Simulation summary

Formula, Space group, System, Theory, Remark, Result
elementary step *Si(CH3)2(OC(CH3)(CHC(CH3)(O))) → *Si(CH3)(OC(CH3)(CHC(CH3)(O))) + *CH3 over Mo(110), -, -, rev-vdW-DF2, -, silicon-carbon distance in the activated complex (bond being broken) 2.26 angstrom; magnitude of the imaginary frequency at the transition state in the rigid-slab approximation 274 cm-1; q_Bader(ads) at the TS -1.72 e; ZPE(TS) − ZPE(reactant state) -0.05 eV
gas-phase dissociation MoCp2F⁻ → MoCp2 + F⁻, -, -, ωB97M-V//ωB97X-D3(BJ), not checked against measurements, energy change on dissociation at 0 K 1.90 eV
gaseous IrBr4, -, name: iridium tetrabromide, CCSD(T)//ωB97X-D3(BJ), not checked against measurements; a ground state's spin is unsure, vertical IE 8.90 eV; first adiabatic ionization energy 8.70 eV; electron affinity at the fixed neutral geometry 3.37 eV; EA (adiabatic) 4.44 eV
gaseous Zr(CH2SiMe3)Cl3, -, name: trichloro(trimethylsilylmethyl)zirconium, ωB97M-V//ωB97X-D3(BJ), not checked against measurements, vertical IE 9.71 eV; AIE (cation rearranges) 8.91 eV; electron affinity at the fixed neutral geometry 0.72 eV; EA (adiabatic) 1.33 eV; anion vertical detachment energy 1.92 eV
"excess Na atom dissolved in methylated organosilicate (SiCOH), one –CH3 per Si", -, "most stable site in each amorphous cell, cell-averaged", PBEsol on r2SCAN geometries, not checked against measurements; the glass is a bond-switching model, E(+/0) - E_VBM 4.69 eV
clean Rh(111) surface, -, "surface Rh atom (bonded to H and 9 Rh, and to Se of the adsorbate; 0.1 Å above the adsorbate-free surface's top heavy atom; one of 2 alike) beside reacted H2Se (split into Se (on Rh) and 2 × H (on Rh)), surface coverage 1.01 nm⁻²", r2SCAN ΔSCF on r2SCAN+rVV10 geometries, "its lab check passed, but had no case like this; other products may be lower", "Rh 3d5/2 XPS peak position on a Fermi-referenced binding-energy scale calibrated with one measured line 307.08 eV; ΔBE(Rh 3d5/2) vs. the substrate peak -0.14 eV; Rh 3d5/2 XPS shift due to initial-state effects, measured from the substrate's own peak -0.30 eV; Rh 3d5/2 core-level shift from the substrate line (final-state part only) 0.16 eV"
"trisilylamine adsorbed on Si0.5Ge0.5(100)-(2×1), with one Cl on each dimer atom", -, "undissociated, 0.82 molecules/nm²", r2SCAN+rVV10, "not checked against measurements; one random arrangement of the alloy; at best metastable, as a reacted form is lower in r2SCAN+rVV10", "adsorption energy, defined as E(adsorbate/surface) − E(surface) − E(free adsorbate) -0.34 eV"
RuAl, Pm-3m, "free-standing 0.49 nm diameter [110] nanowire, 6 atoms per repeat, as Al3Ru3, in a competing spin state with moments of up to 0.11 μB that sum to 0.21 μB", RPBE on rescaled r2SCAN geometries, "partly reconstructed from the ideal cut; functionals differ widely on its moments; its moments gain little, and may vanish with more k-points", "relative energy per cell of 6 atoms (reference spin state: largest moment 0.12 μB, sum of moments 0.2 μB) 0.004 eV"